the gas-phase ligand exchange Ir(acac)(cod) + Al(CH3)2Cl → Ir(cod)Cl + Al(acac)(CH3)2 (acac: acetylacetonate, cod: 1,5-cyclooctadiene) was studied in transition-state theory with Eckart tunneling on ωB97M-V//ωB97X-D3(BJ) (remark: not checked against measurements; in ωB97M-V at 300 °C it's limited by collisions, so only an upper bound; one step's saddle wasn't found in DFT; overstated, as the saddle lies below the reactants; the pair may be trapped as a complex), where its log10 of the reaction probability per collision (100 °C, high-pressure limit) equals 0.0, its log10 of the reaction probability per collision (200 °C, high-pressure limit) equals 0.0, its log10 of the reaction probability per collision (300 °C, high-pressure limit) equals -0.2 and its log10 of the reaction probability per collision (400 °C, high-pressure limit) equals -0.8. Within transition-state theory with Eckart tunneling on ωB97M-V//ωB97X-D3(BJ), gas-phase abstraction from SiH(CH3)3 by atomic chlorine to form SiH(CH2)(CH3)2 and HCl is found to have a log10 of the reaction probability per collision (100 °C, high-pressure limit) of -1.0, a log10 of the reaction probability per collision (200 °C, high-pressure limit) of -1.2, a log10 of the reaction probability per collision (300 °C, high-pressure limit) of -1.4 and a log10 of the reaction probability per collision (400 °C, high-pressure limit) of -1.5. Within transition-state theory with Eckart tunneling on ωB97M-V//ωB97X-D3(BJ), the gas-phase reaction Pt(CH2CHCH2)2 + HBr → Pt(CH2CHCH2)Br + CH3CHCH2 (remark: this method missed its lab check on rates) is found to have a log10 of the reaction probability per collision (100 °C, high-pressure limit) of -11.5, a log10 of the reaction probability per collision (200 °C, high-pressure limit) of -9.9, a log10 of the reaction probability per collision (300 °C, high-pressure limit) of -8.8 and a log10 of the reaction probability per collision (400 °C, high-pressure limit) of -8.0. Within transition-state theory with Eckart tunneling on ωB97M-V//ωB97X-D3(BJ), gas-phase abstraction from W(CH3)6 by atomic hydrogen to form W(CH2)(CH3)5 and H2 (remark: not checked against measurements) is found to have a log10 of the reaction probability per collision (100 °C, high-pressure limit) of -4.9, a log10 of the reaction probability per collision (200 °C, high-pressure limit) of -4.4, a log10 of the reaction probability per collision (300 °C, high-pressure limit) of -3.9 and a log10 of the reaction probability per collision (400 °C, high-pressure limit) of -3.6. Within transition-state theory with Eckart tunneling on ωB97M-V//ωB97X-D3(BJ), the gas-phase reaction GeCl4 + CH3SH → GeCl3SCH3 + HCl (remark: this method missed its lab check on rates) is found to have a log10 of the reaction probability per collision (100 °C, high-pressure limit) of -18.8, a log10 of the reaction probability per collision (200 °C, high-pressure limit) of -15.8, a log10 of the reaction probability per collision (300 °C, high-pressure limit) of -13.9 and a log10 of the reaction probability per collision (400 °C, high-pressure limit) of -12.5. Within transition-state theory with Eckart tunneling on ωB97M-V//ωB97X-D3(BJ), the gas-phase protolysis Sc(Me-amd)Cp2 + N2H4 → Sc(NH2NH)Cp2 + HMe-amd (HMe-amd: N,N'-dimethylacetamidine, Me-amd: N,N'-dimethylacetamidinate) (remark: this method missed its lab check on rates; overstated, as the saddle lies below the reactants) is found to have a log10 of the reaction probability per collision (100 °C, high-pressure limit) of -8.9, a log10 of the reaction probability per collision (200 °C, high-pressure limit) of -6.9, a log10 of the reaction probability per collision (300 °C, high-pressure limit) of -6.3 and a log10 of the reaction probability per collision (400 °C, high-pressure limit) of -6.3. the gas-phase addition step Mo((CH3)3CN)2(N(CH3)2)2 + CH3OH → Mo((CH3)3CNH)((CH3)3CN)(N(CH3)2)2(CH3O) was studied in transition-state theory with Eckart tunneling on ωB97M-V//ωB97X-D3(BJ) (remark: not checked against measurements; may be far slower at low pressure), where its log10 of the reaction probability per collision (100 °C, high-pressure limit) equals -12.8, its log10 of the reaction probability per collision (200 °C, high-pressure limit) equals -11.6, its log10 of the reaction probability per collision (300 °C, high-pressure limit) equals -10.7 and its log10 of the reaction probability per collision (400 °C, high-pressure limit) equals -10.0. Within transition-state theory with Eckart tunneling on ωB97M-V//ωB97X-D3(BJ), the vapor-phase conversion of NbBr5 and SiH2I2 into NbBr4I and SiH2BrI by exchange of ligands (remark: not checked against measurements) is found to have a log10 of the reaction probability per collision (100 °C, high-pressure limit) of -15.6, a log10 of the reaction probability per collision (200 °C, high-pressure limit) of -13.7, a log10 of the reaction probability per collision (300 °C, high-pressure limit) of -12.4 and a log10 of the reaction probability per collision (400 °C, high-pressure limit) of -11.5. Within transition-state theory with Eckart tunneling on ωB97M-V//ωB97X-D3(BJ), the gas-phase protolysis Ti(CH3CH(CH3)O)4 + HCOOH → Ti(CH3CH(CH3)O)3(HCOO) + CH3CH(CH3)OH (remark: this method missed its lab check on rates; overstated, as the saddle lies below the reactants) is found to have a log10 of the reaction probability per collision (100 °C, high-pressure limit) of 0.0, a log10 of the reaction probability per collision (200 °C, high-pressure limit) of -0.1, a log10 of the reaction probability per collision (300 °C, high-pressure limit) of -0.6 and a log10 of the reaction probability per collision (400 °C, high-pressure limit) of -1.3. the gas-phase insertion CoCl2 + SiF2 → Co(SiClF2)Cl was studied in transition-state theory with Eckart tunneling on ωB97M-V//ωB97X-D3(BJ) (remark: this method missed its lab check on rates; in ωB97M-V at 300 °C it's limited by collisions, so only an upper bound; overstated, as the saddle lies below the reactants; may be far slower at low pressure), where its log10 of the reaction probability per collision (100 °C, high-pressure limit) equals 0.0, its log10 of the reaction probability per collision (200 °C, high-pressure limit) equals 0.0, its log10 of the reaction probability per collision (300 °C, high-pressure limit) equals 0.0 and its log10 of the reaction probability per collision (400 °C, high-pressure limit) equals -0.1. the vapor-phase conversion of WH(O)F3 and BH3 into WH2(O)F2 and BH2F by exchange of ligands was studied in transition-state theory with Eckart tunneling on ωB97M-V//ωB97X-D3(BJ) (remark: not checked against measurements; in ωB97M-V at 300 °C it's limited by collisions, so only an upper bound; overstated, as the saddle lies below the reactants), where its log10 of the reaction probability per collision (100 °C, high-pressure limit) equals 0.0, its log10 of the reaction probability per collision (200 °C, high-pressure limit) equals 0.0, its log10 of the reaction probability per collision (300 °C, high-pressure limit) equals 0.0 and its log10 of the reaction probability per collision (400 °C, high-pressure limit) equals -0.2. the gas-phase oxidative addition Rh(hfac)(CO) + N2H4 → Rh(hfac)(NH2)2(CO) (hfac: hexafluoroacetylacetonate) was studied in transition-state theory with Eckart tunneling on ωB97M-V//ωB97X-D3(BJ) (remark: this method missed its lab check on rates; spin-contaminated; may be far slower at low pressure; the pair may be trapped as a complex), where its log10 of the reaction probability per collision (100 °C, high-pressure limit) equals -10.7, its log10 of the reaction probability per collision (200 °C, high-pressure limit) equals -9.6, its log10 of the reaction probability per collision (300 °C, high-pressure limit) equals -8.9 and its log10 of the reaction probability per collision (400 °C, high-pressure limit) equals -8.3. Within transition-state theory with Eckart tunneling on ωB97M-V//ωB97X-D3(BJ), the gas-phase protolysis SiHCl3 + CH3SH → SiHCl2SCH3 + HCl (remark: this method missed its lab check on rates) is found to have a log10 of the reaction probability per collision (100 °C, high-pressure limit) of -21.3, a log10 of the reaction probability per collision (200 °C, high-pressure limit) of -17.9, a log10 of the reaction probability per collision (300 °C, high-pressure limit) of -15.6 and a log10 of the reaction probability per collision (400 °C, high-pressure limit) of -14.0. the gas-phase reaction MoO(OH)Cl3 + H2O → MoO(OH)2Cl2 + HCl was studied in transition-state theory with Eckart tunneling on ωB97M-V//ωB97X-D3(BJ) (remark: this method missed its lab check on rates), where its log10 of the reaction probability per collision (100 °C, high-pressure limit) equals -5.3, its log10 of the reaction probability per collision (200 °C, high-pressure limit) equals -5.2, its log10 of the reaction probability per collision (300 °C, high-pressure limit) equals -5.2 and its log10 of the reaction probability per collision (400 °C, high-pressure limit) equals -5.1. the gas-phase protolysis Ga(C2H5)2Cl + HCl → Ga(C2H5)Cl2 + C2H6 was studied in transition-state theory with Eckart tunneling on ωB97M-V//ωB97X-D3(BJ) (remark: this method missed its lab check on rates), where its log10 of the reaction probability per collision (100 °C, high-pressure limit) equals -9.0, its log10 of the reaction probability per collision (200 °C, high-pressure limit) equals -8.0, its log10 of the reaction probability per collision (300 °C, high-pressure limit) equals -7.3 and its log10 of the reaction probability per collision (400 °C, high-pressure limit) equals -6.8. the vapor-phase conversion of SnCl4 and SiH(CH3)3 into SnHCl3 and SiCl(CH3)3 by exchange of ligands was studied in transition-state theory with Eckart tunneling on ωB97M-V//ωB97X-D3(BJ) (remark: not checked against measurements), where its log10 of the reaction probability per collision (100 °C, high-pressure limit) equals -20.5, its log10 of the reaction probability per collision (200 °C, high-pressure limit) equals -17.2, its log10 of the reaction probability per collision (300 °C, high-pressure limit) equals -15.1 and its log10 of the reaction probability per collision (400 °C, high-pressure limit) equals -13.6. the gas-phase protolysis TaH3Cp2 + HCl → TaH3CpCl + CpH was studied in transition-state theory with Eckart tunneling on ωB97M-V//ωB97X-D3(BJ) (remark: this method missed its lab check on rates), where its log10 of the reaction probability per collision (100 °C, high-pressure limit) equals -27.0, its log10 of the reaction probability per collision (200 °C, high-pressure limit) equals -22.0, its log10 of the reaction probability per collision (300 °C, high-pressure limit) equals -18.8 and its log10 of the reaction probability per collision (400 °C, high-pressure limit) equals -16.5. Within transition-state theory with Eckart tunneling on ωB97M-V//ωB97X-D3(BJ), the gas-phase reaction TaH2Cl3 + H2 → TaH3Cl2 + HCl (remark: this method missed its lab check on rates) is found to have a log10 of the reaction probability per collision (100 °C, high-pressure limit) of -20.5, a log10 of the reaction probability per collision (200 °C, high-pressure limit) of -16.7, a log10 of the reaction probability per collision (300 °C, high-pressure limit) of -14.3 and a log10 of the reaction probability per collision (400 °C, high-pressure limit) of -12.5. Within transition-state theory with Eckart tunneling on ωB97M-V//ωB97X-D3(BJ), the gas-phase reaction IrCl3 + H2O2 → Ir(OOH)Cl2 + HCl (remark: this method missed its lab check on rates; overstated, as the saddle lies below the reactants; strong spin-orbit coupling is left out) is found to have a log10 of the reaction probability per collision (100 °C, high-pressure limit) of -2.1, a log10 of the reaction probability per collision (200 °C, high-pressure limit) of -2.6, a log10 of the reaction probability per collision (300 °C, high-pressure limit) of -2.9 and a log10 of the reaction probability per collision (400 °C, high-pressure limit) of -3.2. Within transition-state theory with Eckart tunneling on ωB97M-V//ωB97X-D3(BJ), the vapor-phase conversion of HfCl4 and BBr3 into HfBrCl3 and BBr2Cl by exchange of ligands (remark: not checked against measurements) is found to have a log10 of the reaction probability per collision (100 °C, high-pressure limit) of -6.3, a log10 of the reaction probability per collision (200 °C, high-pressure limit) of -6.1, a log10 of the reaction probability per collision (300 °C, high-pressure limit) of -6.0 and a log10 of the reaction probability per collision (400 °C, high-pressure limit) of -5.9. Within transition-state theory with Eckart tunneling on ωB97M-V//ωB97X-D3(BJ), the gas-phase reaction TiCl3I + HI → TiCl2I2 + HCl (remark: this method missed its lab check on rates) is found to have a log10 of the reaction probability per collision (100 °C, high-pressure limit) of -14.2, a log10 of the reaction probability per collision (200 °C, high-pressure limit) of -12.0, a log10 of the reaction probability per collision (300 °C, high-pressure limit) of -10.5 and a log10 of the reaction probability per collision (400 °C, high-pressure limit) of -9.5. Within transition-state theory with Eckart tunneling on ωB97M-V//ωB97X-D3(BJ), the gas-phase protolysis Ru(MeCp)2 + HCOOH → Ru(HCOO)(MeCp) + MeCpH (MeCpH: 1-methylcyclopentadiene) (remark: this method missed its lab check on rates) is found to have a log10 of the reaction probability per collision (100 °C, high-pressure limit) of -29.8, a log10 of the reaction probability per collision (200 °C, high-pressure limit) of -24.5, a log10 of the reaction probability per collision (300 °C, high-pressure limit) of -21.0 and a log10 of the reaction probability per collision (400 °C, high-pressure limit) of -18.5. Within transition-state theory with Eckart tunneling on ωB97M-V//ωB97X-D3(BJ), the vapor-phase conversion of TaHI4 and SiH4 into TaH2I3 and SiH3I by exchange of ligands (remark: not checked against measurements) is found to have a log10 of the reaction probability per collision (100 °C, high-pressure limit) of -15.6, a log10 of the reaction probability per collision (200 °C, high-pressure limit) of -13.2, a log10 of the reaction probability per collision (300 °C, high-pressure limit) of -11.6 and a log10 of the reaction probability per collision (400 °C, high-pressure limit) of -10.5. the gas-phase ligand exchange Hf(N(CH3)2)3Cp + BH3 → HfH(N(CH3)2)2Cp + BH2N(CH3)2 was studied in transition-state theory with Eckart tunneling on ωB97M-V//ωB97X-D3(BJ) (remark: not checked against measurements; in ωB97M-V at 300 °C it's limited by collisions, so only an upper bound; overstated, as the saddle lies below the reactants), where its log10 of the reaction probability per collision (100 °C, high-pressure limit) equals 0.0, its log10 of the reaction probability per collision (200 °C, high-pressure limit) equals 0.0, its log10 of the reaction probability per collision (300 °C, high-pressure limit) equals 0.0 and its log10 of the reaction probability per collision (400 °C, high-pressure limit) equals 0.0.